Compound; Symmetry; Case; Functional; Remark; Result
SiC; P63mc; interstitial Si at the Si core of the basal 90° Shockley partial, 4H polytype, Burgers vector 1/3⟨1-100⟩, line along ⟨11-20⟩, glide plane (0001), core structure: glide set, with the single-period reconstruction, one defect per 12.3 Å of line; r²SCAN; "this method missed its lab check in Si; may include the metastable core's own relaxation"; "segregation energy from the bulk (charge state +2) to the dislocation core (charge state 0), Fermi level at mid-gap, sign chosen so that positive means attraction 4.18 eV; Eb to the dislocation (q = +2, Eb > 0 attractive) 3.66 eV; Eb to the dislocation (q = +1, Eb > 0 attractive) 4.58 eV; Eb to the dislocation (q = 0, Eb > 0 attractive) 5.18 eV"
GaN; P63mc; Co on Ga's site at the threading screw (c-type) dislocation, Burgers vector [0001], line along [0001], lowest core structure found, one defect per 10.4 Å of line; r²SCAN; this method missed its lab check in Si; "segregation energy from the bulk (charge state -1) to the dislocation core (charge state 0), Fermi level at mid-gap, sign chosen so that positive means attraction 2.09 eV; Eb to the dislocation (q = +1, Eb > 0 attractive) 3.30 eV; Eb to the dislocation (q = 0, Eb > 0 attractive) 2.01 eV; Eb to the dislocation (q = -1, Eb > 0 attractive) 1.10 eV"
GaAs (gallium(III) arsenide); F4̄3m; Ga-site Sn in the core of the 30° Ga-core Shockley partial, Burgers vector 1/6⟨112⟩, line along ⟨110⟩, glide plane (111), core structure: glide set, with its core atoms paired along the line, one defect per 16.0 Å of line; r²SCAN; "this method missed its lab check in Si; includes the potential of a charged line, which depends on the cell"; Eb to the dislocation (q = +1, Eb > 0 attractive) 0.61 eV
InP (indium(III) phosphide); F4̄3m; Ti substituting for In at the P core of a 30° Shockley partial, Burgers vector 1/6⟨112⟩, line along ⟨110⟩, glide plane (111), core structure: glide set, with its core atoms paired along the line, one defect per 16.7 Å of line; r²SCAN; this method missed its lab check in Si; "Eb to the dislocation (q = 0, Eb > 0 attractive) 0.21 eV; Eb to the dislocation (q = +1, Eb > 0 attractive) 0.15 eV"